DFT results

We ran optPBE-vdW on AcNaPo$_{2}$(10$\bar{1}$0) surface (#166) (8.3 Å film) and found that its valence band maximum below the vacuum level is 4.50 eV.